DFT results

## uncovered (100) face of copper, band of the symmetric Si-C stretch of CH3 bonded to Si (one mode per cell) at the reacting site after the step SiMe3(NMe2) → SiMe3* + NMe2*, 1.0 nm² supercell
PBEsol results
remark: the product may have lower forms
mean length of the stretching bonds: 1.903 Å

## gas-phase abstraction from Al(C2H5)3 by atomic fluorine to form Al(CH3CH)(C2H5)2 and HF
PW6B95-D3(BJ)//ωB97X-D3(BJ) results
remark: the same calculation in ωB97M-V missed its lab check on activation energies; the saddle lies below the separated products
activation enthalpy at 298 K (from separated reactants, doublet path): -201.3 kJ/mol

## amorphous oxide with a metal composition of In:Ga:Zn = 1:4:1, O atom (bonded to 1 In and 2 Ga; 2.80 Å from the defect) at interstitial H (charge -1; as H on metal; nearest metals In at 1.8 Å, In at 3.0 Å, Ga at 3.1 Å, Ga at 3.2 Å and Ga at 3.2 Å)
r2SCAN results
remark: such values missed their lab check; a learned potential made the glass; usually not the lowest form at this charge; includes a lasting rearrangement of the glass
quadrupole coupling C_Q of ¹⁷O: 5.78 MHz
field-gradient asymmetry η: 0.30

## clean (001) face of TiSi2 in the C54 structure, Ti atom (bonded to 4 Br, and to 2 Si and 2 Ti of the surface) of intact adsorbed TiBr4, surface coverage 0.64 nm⁻²
r²SCAN ΔSCF on r²SCAN+rVV10 geometries results
remark: not checked against measurements; the thin slab distorts; the surface is metastable, as it has a lower form; partly dissociated, with a bond stretched by over 18%; less sure for a transition metal in a compound
core-level Ti 2p3/2 binding-energy shift (relative to Ti bonded to 4 Br in gaseous TiBr4, after adding the adsorbate-free surface's work function): -6.05 eV
initial-state part of the Ti 2p3/2 shift (relative to Ti bonded to 4 Br in gaseous TiBr4, after adding the adsorbate-free surface's work function): -2.93 eV
final-state (screening) part of the Ti 2p3/2 shift (relative to Ti bonded to 4 Br in gaseous TiBr4, after adding the adsorbate-free surface's work function): -3.12 eV

## the gas-phase protolysis ZrF4 + HBr → ZrBrF3 + HF
PBE0-D3(BJ)//ωB97X-D3(BJ) results
remark: the same calculation in ωB97M-V missed its lab check on transition metals' reaction enthalpies
reaction enthalpy at 298 K: 20.1 kJ/mol

## indium zinc oxide (amorphous, 2 In per 1 Zn), Zn atom (bonded to 4 O; to 5 O without the defect; 2.23 Å from the defect) at an O vacancy with one H 4.4 Å away (charge -1; as H on metal; the missing O was bonded to 2 In and 2 Zn; the metals nearest to the vacant site are In at 1.8 Å, In at 2.0 Å, Zn at 2.2 Å, Zn at 3.2 Å and In at 3.5 Å)
r2SCAN results
remark: such values missed their lab check; a learned potential made the glass; the structure isn't a minimum in HSE06; it may ionize in a larger cell; metals trap two of the electrons, and in HSE06 such forms are almost never as stable as charge +1
quadrupole coupling C_Q of ⁶⁷Zn: 47.4 MHz
field-gradient asymmetry η: 0.27

## hydroxylated monoclinic ZrO2(-111), with 2.3 terminal OH, 2.3 bridging OH and 2.3 H2O per nm², reaction O-H* + InMe3 → O-InMe2* + CH4 (first ligand exchange), 1.33 nm² cell
RPBE//r²SCAN+rVV10 results
remark: not checked against measurements
reaction energy (from the separated reactants to the separated products): -1.35 eV
reaction energy (from the separated reactants to the adsorbed products, before desorption): -1.23 eV
desorption energy of the gaseous product: -0.12 eV

## bare β-Si3N4(0001), reaction AlMe2* → AlMe* + Me* (further dissociation; following AlMe3 → AlMe2* + Me*; the grafted Al is bonded to three N and one Si of the surface), 1.50 nm² surface cell
RPBE//r²SCAN+rVV10 results
remark: not checked against measurements; a ligand had already left the adsorbed group, unlike in the equation; a lower path may exist; the starting fragment isn't quite the equation's
activation barrier: 1.23 eV
reverse barrier: 0.84 eV

## clean β-Ga2O3(010) slab, N atom (in C4H12N2Si; bonded to 2 C and Si, and to Ga of the surface) of reacted SiH(NMe2)3 (split into C4H12N2Si (on Ga and O), H (on Ga) and C2H6N (on Ga)), surface coverage 0.73 nm⁻²
r²SCAN on r²SCAN+rVV10 geometries results
remark: the surface is metastable, as it has a lower form; other products may be lower
Bader charge of N (ground state): -1.47 e
Bader charge of N (with the core hole, counting its charge): -1.31 e
adsorbate's gain of Bader electrons with the core hole (which overstates the charge transfer): 0.26

## aqueous-phase hydrolysis of the Ga-N linkage by H3O⁺ in the GaCl2(H2O)-NH2 cluster representing GaN, 3 more waters included explicitly, 1 mol dm⁻³ etchant, proceeds by hydrolysis
ωB97M-V/SMD//B3LYP-D4 results
remark: this method missed its lab check; includes the metal's uptake of water; the metal may hold too few waters
electronic energy of the reactant complex relative to the separated reactants: -68.7 kJ/mol

## reaction HfCp(NH)Cl* → HfCpCl* + NH* on Hf/N-terminated HfN(100)
RPBE//rev-vdW-DF2 results
activation barrier from the adsorbed reactant: 2.16 eV

## Ge(100)-(2×1), with one OH and one H on each dimer, and every OH on the same side of the row, Zr atom (in Cl3Zr; bonded to 3 Cl, and to 2 O of the surface) of reacted ZrCl4 (split into Cl3HOZr (with OH from the slab, on O) and Cl (on Ge)), coverage 0.78 per nm²
PBEsol ΔSCF on r²SCAN+rVV10 geometries results
remark: not checked against measurements; other products may be lower; less sure, as electrons probably drifted into a level that the hole pulls down; less sure for a transition metal in a compound
core-level Zr 3d5/2 binding-energy shift (relative to Zr bonded to 4 Cl in gaseous ZrCl4): -2.53 eV

## silicon (100) surface (2×1) whose dimers each carry one hydrogen atom and one OH group, with all the groups on the same side of the row, Br atom (bonded to Si of the surface; one of 2 alike) of reacted Br2 (split into 2 × Br (on Si)), surface coverage 0.85 nm⁻²
r²SCAN ΔSCF on r²SCAN+rVV10 geometries results
remark: not checked against measurements; the surface is metastable, as it has a lower form; other products may be lower
core-level Br 3d5/2 binding-energy shift (relative to Br bonded to Br in gaseous Br2): -3.49 eV
initial-state part of the Br 3d5/2 shift (relative to Br bonded to Br in gaseous Br2): -1.30 eV
final-state (screening) part of the Br 3d5/2 shift (relative to Br bonded to Br in gaseous Br2): -2.19 eV

## a-HfO2/a-In2O3 stack, In atom (bonded to 5 O at 2.03 to 2.28 Å; 4.2 Å from the defect's centre; 3.1 Å into the amorphous In2O3 from the interface) at an O vacancy with added N (charge +5; 0.4 Å into the amorphous In2O3 from the interface) in a stack
PBEsol ΔSCF on HSE06 geometries results
remark: atoms' shifts narrowly missed their lab check; one small model of the interface; includes a wider rearrangement of the stack; an unsure alignment; atoms move off their sites; the passivant doesn't stay bonded at the defect; a lower structure may be missing
core-level In 3d binding-energy shift (relative to the same atom without the defect): 0.45 eV
initial-state part of the In 3d shift (relative to the same atom without the defect): 0.52 eV
final-state (screening) part of the In 3d shift (relative to the same atom without the defect): -0.07 eV

## gas-phase HBr activation by Ru(CH2CHCHCH2)(CO)2 through oxidative addition to yield RuH(CH2CHCHCH2)Br(CO)2
ωB97M-V//ωB97X-D3(BJ) results
remark: this method missed its lab check on transition metals' reaction enthalpies; a species has a lower, rearranged form
reaction enthalpy at 298 K: -123.7 kJ/mol
Gibbs energy of reaction at 100 °C and 1 bar: -69.3 kJ/mol
Gibbs energy of reaction at 200 °C and 1 bar: -54.6 kJ/mol
Gibbs energy of reaction at 300 °C and 1 bar: -40.0 kJ/mol
Gibbs energy of reaction at 400 °C and 1 bar: -25.5 kJ/mol

## reaction of ZrF3-NHZr(OH)3 (a model cluster for the oxidized zirconium nitride surface) with H2O2 in water that breaks the Zr–N bond without O–O cleavage, microsolvated by 3 extra waters, 1 mol/L etchant, metal binds the entering ligand first
PBE0-D3(BJ)/SMD//B3LYP-D4 results
remark: this method missed its lab check; the metal has fewer neighbors than in many solids, so may react far more easily than its film; the metal may hold too few waters; ωB97M-V's barriers on metals are below measured ones; forms with a further bridge, which can be much lower, were left out
Gibbs energy barrier at 25 °C (largest rise from the reactants or any minimum reached first): 58.0 kJ/mol
log10 of the Eyring rate per bond in s⁻¹ (25 °C, 1 mol/L of etchant): 2.6

## bixbyite In2O3, erbium atom occupying an indium lattice site, In(C2) site, q = +2
HSE06 (partly with r²SCAN force constants) + T-matrix results
remark: not checked against measurements; the defect's scattering is probably a little low; a charged defect's resonance can depend on the cell's size
lowest resonant phonon-scattering frequency (sharp or broad, from the scattering phase shifts): 4.0 THz

## amorphous In-Ga-Zn oxide (In:Ga:Zn = 2:3:1), In atom (neighbours O at 2.08, 2.08, 2.12, 2.16 and 2.23 Å; nearest metal Ga at 3.08 Å; 2.07 Å from the defect) at an O vacancy (charge +2; the missing O was bonded to 2 In and 1 Ga; nearest metals In at 2.1 Å, In at 2.4 Å, Ga at 2.8 Å, Ga at 3.1 Å and Zn at 3.3 Å)
HSE06 on r²SCAN geometries results
remark: such values missed their lab check, which had only other elements; a learned potential made the glass; includes a lasting rearrangement of the glass; the sign means little, as η is near 1
quadrupole coupling C_Q of ¹¹⁵In: 211 MHz
field-gradient asymmetry η: 0.93

## the reaction Rh(Me-amd)(CO)2(g) + 2 H2O(g) → Rh(s) + CH3NC(CH3)NCH2(g) + 2 CO2(g) + 5/2 H2(g), Me-amd: N,N'-dimethylacetamidinate
optB88-vdW//rev-vdW-DF2 results
remark: this method missed its lab check, putting depositions too far uphill
electronic reaction energy: 0.92 eV
reaction free energy with each gas at 1 bar (200 °C): -0.85 eV
reaction free energy with each gas at 1 bar (300 °C): -1.11 eV
reaction free energy with each gas at 1 bar (400 °C): -1.38 eV

## Mn transport along the coincidence interface of Cu(111) with TaN(0001) of WC type, Ta-terminated, 4:3 supercell match, relative rotation 30°, with the strain (-0.6% and -0.6%) applied to TaN
r2SCAN results
remark: this method missed its lab check; an idealized interface
activation energy including any defect formation (along [-101]): 1.20 eV
activation energy including any defect formation (along [1-21]): 1.20 eV
activation energy in the easiest direction minus the bulk's: -0.69 eV
activation energy in the easiest direction minus the bulk's, plus the segregation energy: -0.70 eV

## ZnO, complex of a sulfur atom occupying an oxygen lattice site and a sodium atom occupying a zinc lattice site, charge 0, spin 1/2, about C3v symmetry, nucleus: O with 3 Zn at 1.91 to 1.94 Å and 1 Na at 2.13 Å, 3.44 Å from the atom with the most spin, mean of 3 alike
r²SCAN on HSE06 geometries results
remark: this charge is never the stable one
quadrupole coupling eQVzz/h of ¹⁷O: 3.86 MHz
net spin on the atom (in its Voronoi cell): 0.050 electrons

## amorphous oxide with a metal composition of In:Ga:Zn = 5:1:3, In atom (bonded to 6 O; 3.55 Å from the defect) at an O vacancy holding one H (charge -1; as H on metal; the missing O was bonded to 2 In, 1 Ga and 1 Zn; nearest metals Ga at 1.8 Å, In at 2.1 Å, In at 2.2 Å, Zn at 2.2 Å and In at 3.5 Å)
HSE06 on r²SCAN geometries results
remark: such values missed their lab check, which had only other elements; a learned potential made the glass; it may ionize in a larger cell; metals trap two of the electrons, and in HSE06 such forms are almost never as stable as charge +1
quadrupole coupling C_Q of ¹¹⁵In: -107 MHz

## reaction Ni(acac)* → Ni(CH3C(O)CHC(CH2)O)* + H* on Al-terminated Ni2Al3(10-11), acac: acetylacetonate
rev-vdW-DF2 results
remark: this method puts whole depositions too far uphill
reaction energy (each species adsorbed separately): 0.00 eV

## GeSe in non-crystalline form, reaction Ge-Ge + NH3 → Ge-NH2 + H-Ge of one molecule with one Ge-Ge bond, at one 2.6 Å bond picked as typical, with the attacked Ge bonded to 3 Se and 1 Ge, and the leaving Ge to 2 Se and 1 Ge at angles of 94° and 103° to the bond, at the transition state
r²SCAN+rVV10 results
remark: a learned potential made the glass; the attacked bond doesn't fully break
imaginary wavenumber with the rest of the glass held still: 1064 cm-1
distance from the attacked Ge to the leaving Ge: 2.54 Å
distance from the attacked Ge to the molecule's N: 1.93 Å
distance from the molecule's N to the transferred H: 1.67 Å
distance from the leaving Ge to the transferred H: 1.64 Å